{"formula": "gaseous SiH2(NsBu2)", "case": "name: (di-sec-butylamido)dihydridosilicon", "xc": "ωB97M-V//ωB97X-D3(BJ)", "Si 3p share of the orbital emptied by vertical ionization [%]": 51, "N 2p share of the orbital emptied by vertical ionization [%]": 23, "Si 3s share of the orbital emptied by vertical ionization [%]": 11, "H 1s share of the orbital emptied by vertical ionization [%]": 9, "C 2p share of the orbital emptied by vertical ionization [%]": 4, "root-mean-square radius of the orbital emptied by vertical ionization [Å]": 1.9}
{"formula": "interstitial O at the coincidence interface of Al3Sc(111) with two sheets of graphene", "case": "most stable interstitial site, one solute atom per 0.87 nm², matched at 3:16 surface cells, rotated by 30°, graphene strained by 1.8% and 1.8%", "xc": "r²SCAN+rVV10", "remark": "not checked against measurements; an idealized interface, with no sites tried inside the graphene", "segregation energy from an interstitial site in bulk Al3Sc (negative if bound) [eV]": -1.64}
{"formula": "H at an O vacancy site in amorphous Ga Zn oxide with Ga and Zn in the atomic ratio 2:1", "case": "q = -1, H–Ga = 1.61 Å, H–Zn = 1.69 Å, nearest O at 2.41 Å from H", "xc": "r2SCAN", "remark": "a learned potential made the glass; this method's wavenumbers just missed their lab check", "highest harmonic wavenumber of H [cm-1]": 1938, "Bader charge of H [e]": -0.45}
{"formula": "cubic TiSrO₃", "sg": "Pm3̄m", "case": "oxygen-site nitrogen", "xc": "DD-RSH-CAM", "remark": "a further charge may be stable; this method missed its lab check", "highest stable charge [e]": 3, "lowest stable charge [e]": -1}
{"formula": "lone hafnium atom on a free-standing one-layer 1T-PtS₂ membrane with one missing S atom in the top face", "case": "TS for passing through the sheet", "xc": "r²SCAN+rVV10", "deformation energy of the sheet [eV]": 1.78}
{"formula": "GeAsSe", "sg": "Pnna", "case": "carbon in an interstitial position", "xc": "DD-RSH-CAM", "remark": "a lower state may be missing; this method missed its lab check", "transition level above valence band (+1/0) [eV]": 1.03, "transition level below conduction band (+1/0) [eV]": 1.45, "transition level above valence band (0/-2) [eV]": 1.88, "transition level below conduction band (0/-2) [eV]": 0.60}
{"formula": "AlMe2Cl adsorbed on bare α-quartz SiO2(0001), closed by siloxane bridges", "case": "non-dissociative adsorption, θ = 0.70 nm⁻²", "xc": "RPBE-D3//r²SCAN+rVV10", "remark": "not checked against measurements", "adsorption energy (against half a free [AlMe2Cl]2 molecule) [eV]": 0.11}
{"formula": "MeOH adsorbed on hydroxylated β-Ga2O3(010), with 5.8 terminal OH and 5.8 bridging OH per nm²", "case": "non-dissociative adsorption, θ = 0.73 nm⁻²", "xc": "r²SCAN+rVV10", "deformation energy of the surface [eV]": 0.37, "deformation energy of the adsorbate [eV]": 0.02, "interaction energy of the deformed adsorbate and surface [eV]": -1.49, "nonlocal dispersion term of the adsorption energy [eV]": -0.25, "zero-point energy change on adsorption [eV]": 0.08, "highest harmonic wavenumber of the adsorbate [cm-1]": 3530}
{"formula": "host Si-O bond close to the interface of an amorphous La₂O₃ film on amorphous SiO₂", "case": "2.7 Å into the amorphous SiO2 from interface 1, total charge 0, reaction: Si-O + a free H atom → Si• + H-O", "xc": "r²SCAN+rVV10", "remark": "one path at one site in one model; an end point may not be fully relaxed; may include a change elsewhere in the stack; more than one step, with one saddle converged; not checked against measurements", "reverse barrier [eV]": 0.28}
{"formula": "Si(100)-(2×1), with one Cl on each dimer atom", "case": "one impact of a neutral 50 eV Ar atom, incident at 75° from the normal, on a line that passes 1.52 Å from Cl 1.9 Å above the top and 0.90 Å from Cl 1.9 Å above the top, slab at 0 K, depths below the host's highest atom, negative above it", "xc": "r²SCAN molecular dynamics", "remark": "one trajectory, not a mean", "distance from the projectile to its nearest atom (at 25.9 fs) [Å]": 2.74, "distance from the projectile to its nearest atom (at 30.1 fs) [Å]": 2.71, "distance from the projectile to its nearest atom (at 51.1 fs) [Å]": 2.27, "distance from the projectile to its nearest atom (at 58 fs) [Å]": 1.85, "distance from the projectile to its nearest atom (at 68.8 fs) [Å]": 2.61, "distance from the projectile to its nearest atom (at 96.5 fs) [Å]": 3.33}
{"formula": "gaseous BH(OH)2", "case": "name: dihydroxyborane", "xc": "ωB97X-D3(BJ)", "zero-point energy [eV]": 1.165, "lowest harmonic wavenumber [cm-1]": 478, "highest harmonic wavenumber [cm-1]": 3918}
{"formula": "Cu(Me-amd) adsorbed on Al-terminated θ-CuAl2(001)", "case": "Me-amd: N,N'-dimethylacetamidinate", "xc": "optB88-vdW//rev-vdW-DF2", "remark": "the same calculation in rev-vdW-DF2 missed its lab check; some starts fell apart, so it may be short-lived", "adsorption energy (negative if bound) [eV]": -4.48, "formation energy (against Cu(s), CH4(g), NH3(g) and H2(g)) [eV]": 2.91}
{"formula": "nitrided SiO₂ film on the polar 4H-SiC surfaces", "case": "interstitial H (charge +1; 4.5 Å into the 4H-SiC from the interface at the Si face (0001) of 4H-SiC; nearest its centre are H at 0.0 Å, C at 1.1 Å and Si at 1.8 Å) in a stack", "xc": "PBEsol on HSE06 geometries", "remark": "atoms' shifts narrowly missed their lab check; one small model of the interface", "initial-state Si 2p binding-energy shift caused by the defect (one atom 3.1 Å from the defect's centre, the lower in value of 2 sorts there) [eV]": 0.36, "initial-state Si 2p binding-energy shift caused by the defect (one atom 3.1 Å from the defect's centre, the higher in value of 2 sorts there) [eV]": 0.44, "initial-state C 1s binding-energy shift caused by the defect (one atom 3.3 Å from the defect's centre, the lower in value of 2 sorts there) [eV]": 0.36, "initial-state C 1s binding-energy shift caused by the defect (one atom 3.3 Å from the defect's centre, the higher in value of 2 sorts there) [eV]": 0.58}
{"formula": "amorphous In₂O₃ (a-In₂O₃)", "case": "In atom (bonded to 5 O; 3.90 Å from the defect) at an O vacancy (charge 0; the missing O was bonded to 3 In; nearest metals In at 1.9 Å, In at 2.4 Å, In at 3.1 Å, In at 3.7 Å and In at 3.8 Å)", "xc": "r2SCAN", "remark": "not checked against measurements; a learned potential made the glass; the structure isn't a minimum in HSE06; it may ionize in a larger cell; includes a lasting rearrangement of the glass; with the core hole its sign may differ", "initial-state In 1s binding-energy shift (relative to its element's mean in the defect-free film) [eV]": -0.19, "initial-state In 1s binding-energy shift (relative to the same atom without the defect) [eV]": -0.18}
{"formula": "α-PbO2-type TiO2 with 2 Ga for Ti and 1 O vacancy in 16 formula units", "case": "lowest arrangement found, stress-free, space group P1", "xc": "HSE06 on r²SCAN+rVV10 geometries", "remark": "not checked against measurements; the α-PbO2-type cell's phonons weren't tested", "theoretical band gap [eV]": 4.10}
{"formula": "organosilicate glass (SiCOH) with one methyl group to three Si (modelled as Si30C10O55H30)", "case": "reaction Si-CH3 + HCl → Si-Cl + CH4 of one molecule with one Si-CH3 bond, at one 1.84 Å bond picked as typical, with the attacked Si bonded to 3 O and 1 C, and the leaving C to 3 H and 1 Si at angles of 107°, 113° and 114° to the bond", "xc": "rev-vdW-DF2 on r²SCAN+rVV10 geometries", "remark": "not checked against measurements; the glass is a bond-switching model", "energy of the molecule beside the bond before it reacts (relative to the free gas and the empty glass) [eV]": -0.40}
{"formula": "H₂(ads) → 2 H(ads) on Ni(111)", "xc": "RPBE//rev-vdW-DF2", "remark": "it probably has a faster way to split", "activation barrier from the adsorbed reactant [eV]": 0.09, "energy of the transition state relative to the gas-phase reactant [eV]": 0.09}
{"formula": "the reaction TaH3(Cp)* → TaH3* + (Cp)* on N-terminated ε-TaN(10-11)", "xc": "RPBE//rev-vdW-DF2", "remark": "a much lower path may exist; DFT didn't follow the whole path", "activation barrier from the adsorbed reactant [eV]": 2.11}
{"formula": "polar Pca2₁ phase of Hf₀.₅Zr₀.₅O₂ with 6.25 cat.% Gd and compensating vacancies on 1.56% of O sites", "case": "(111) film, -1% biaxial strain, Hf₁₅Zr₁₅Gd₂O₆₃ SQS cell, homogeneous polarization switching via Pbcm with O crossing the cation planes", "xc": "HSE06 on r²SCAN+rVV10 geometries", "remark": "4f levels left out", "theoretical band gap (at the transition state) [eV]": 4.91}
{"formula": "gaseous NbF2Cl2", "case": "name: dichlorodifluoroniobium", "xc": "r²SCAN-D4//ωB97X-D3(BJ)", "remark": "not checked against measurements; a ground state's spin is unsure", "adiabatic electron affinity [eV]": 1.74, "anion vertical detachment energy [eV]": 2.32}
{"formula": "gaseous FeCpCl", "case": "name: chloro(cyclopentadienyl)iron", "xc": "binary-encounter-Bethe (BEB) theory on Hartree-Fock orbitals with an ωB97M-V threshold", "remark": "not checked against measurements; Hartree-Fock's electronic state may differ from DFT's", "electron-impact ionization rate coefficient (Maxwellian electrons, kT = 2 eV) [m³/s]": 5.4e-16, "electron-impact ionization rate coefficient (Maxwellian electrons, kT = 3 eV) [m³/s]": 3.9e-15, "electron-impact ionization rate coefficient (Maxwellian electrons, kT = 5 eV) [m³/s]": 2.3e-14, "electron-impact ionization rate coefficient (Maxwellian electrons, kT = 10 eV) [m³/s]": 1.1e-13}
{"formula": "a free-standing (101) film of 8 cation layers cut from polar orthorhombic (Pca21) HfO2", "case": "polar axis c, with 1 HF taken up on each face per 36 Å² cell", "xc": "one-shot HSE06 on r²SCAN+rVV10 orbitals and geometries", "remark": "this method missed its lab check; sensitive to the arrangement of H; the k-mesh can miss a band edge", "ionisation energy (from the bulk band edge, polarization's positive face) [eV]": 7.35, "ionisation energy (from the bulk band edge, polarization's negative face) [eV]": 9.96}
{"formula": "bare α-Al2O3(0001)", "case": "top Al atom (originally bonded to 3 O) carrying 3 acac (the surface has 3 H on its O atoms), 1.37 nm² cell", "xc": "r²SCAN+rVV10", "remark": "a state may be metastable; crowded by its periodic images", "Bader charge of the Al atom [e]": 2.61, "total Bader charge of the ligands [e]": -2.68, "outward displacement of the Al atom [Å]": 1.11, "length of the Al atom's shortest bond to the surface [Å]": 1.78, "number of the Al atom's remaining bonds to the surface": 3}
{"formula": "O(2×2)/Ru(0001) surface with hcp-site O at 1/4 ML coverage", "case": "Cl atom (bonded to Ta; one of 2 alike) of intact adsorbed TaCl5, surface coverage 0.99 nm⁻²", "xc": "RPBE ΔSCF on r²SCAN+rVV10 geometries", "remark": "its lab check passed, but had no case like this", "core-level Cl 2p3/2 binding energy (from the Fermi level, calibrated to one measured line) [eV]": 197.97}